Computed values

crystal; case; theory; remark; result
Bi-doped anatase TiO2 with 2 Bi substituting for Ti and 1 oxygen vacancy per 12 formula units; lowest arrangement found, stress-free, space group P1; r2SCAN+rVV10; "not checked against measurements; the anatase cell is partly reconstructed"; "VBM O fraction 0.70; VBM Bi fraction 0.21; VBM Ti fraction 0.09; Ti character of the CBM 0.94; O character of the CBM 0.05"
perovskite SrHfO3 with 1 Mg substituting for Hf and 1 O vacancy per 8 formula units; lowest arrangement found, stress-free, space group P1; r2SCAN+rVV10; not checked against measurements; "VBM O fraction 0.94; Hf character of the CBM 0.34; O character of the CBM 0.33; Sr character of the CBM 0.29"
anatase TiO2; (001) film clamped to the lattice of SrRuO3, space group P41212; r2SCAN+rVV10; not checked against measurements; "VBM O fraction 0.97; Ti character of the CBM 0.92; O character of the CBM 0.08"
Hf-doped BaTiO3 perovskite (4 Hf replacing Ti per 8 f.u.); one quasi-random cell, stress-free, space group Cc; r2SCAN+rVV10; not checked against measurements; "VBM O fraction 0.99; Ti character of the CBM 0.81; Hf character of the CBM 0.08; O character of the CBM 0.08"
perovskite SrSnO3; stress-free, space group Pnma; r2SCAN+rVV10; not checked against measurements; "VBM O fraction 0.95; O character of the CBM 0.49; Sn character of the CBM 0.46"
rutile-phase TiO2 containing 1 Be in place of Ti and 1 vacant O site per 16 formula units; lowest arrangement found, stress-free, space group P1; r2SCAN+rVV10; "not checked against measurements; the rutile cell is partly reconstructed; the rutile cell can't hold a distortion that may lower it"; "VBM O fraction 0.97; Ti character of the CBM 0.95; O character of the CBM 0.05"
perovskite SrTiO3 with 1 Ti vacancy and 2 O vacancies in 4 formula units; lowest arrangement found, stress-free, space group P1; r2SCAN+rVV10; not checked against measurements; "VBM O fraction 0.90; VBM Ti fraction 0.07; Ti character of the CBM 0.93; O character of the CBM 0.05"
tin-alloyed rutile TiO2 containing 1 Sn in place of Ti per 8 formula units; stress-free, space group C2/m; r2SCAN+rVV10; not checked against measurements; "VBM O fraction 0.98; Ti character of the CBM 0.93; O character of the CBM 0.06"
rutile TiO2 with 1 Be for Ti and 2 interstitial H in 16 formula units; lowest arrangement found, stress-free, space group P1; r2SCAN+rVV10; "not checked against measurements; the rutile cell is partly reconstructed; the rutile cell can't hold a distortion that may lower it"; "VBM O fraction 0.97; Ti character of the CBM 0.95; O character of the CBM 0.05"
perovskite-type SrTiO3 in which gallium replaces 1 of the titanium atoms and fluorine replaces 1 of the oxygen atoms in 8 formula units; lowest arrangement found, stress-free, space group Pm; r2SCAN+rVV10; "not checked against measurements; its symmetry isn't settled"; "VBM O fraction 0.98; Ti character of the CBM 0.96"
perovskite-phase LaScO3; (001) film at -3% biaxial strain, space group P21/m; r2SCAN+rVV10; not checked against measurements; "VBM O fraction 0.96; Sc character of the CBM 0.58; La character of the CBM 0.37; O character of the CBM 0.05"
perovskite (SrTiO3)_8 cell with Y occupying 1 and Ta occupying 1 of the Ti positions; lowest arrangement found, stress-free, space group P1; r2SCAN+rVV10; not checked against measurements; "VBM O fraction 0.96; Ti character of the CBM 0.80; Ta character of the CBM 0.12; O character of the CBM 0.06"